Computed values

r²SCAN predicts that a dimagnesium carbide(111) slab (Fm-3m) (d_slab = 9.4 Å) has an electron affinity of 2.11 eV.
HSE06 gives a sodium peroxide(11-20) slab (P6₃/mmc) (d_slab = 3.7 Å) (remark: doubtful: two programs disagree under PBEsol) an electron affinity of 0.87 eV.
PBEsol predicts that the (110) surface of Cu2HgSnS4 (Pmn21) (10.1 Å film) has an electron affinity of 4.53 eV.
PBEsol predicts that a F₈Ga₂Ti(010) slab (C2/m) (d_slab = 10.3 Å) has an electron affinity of 5.62 eV.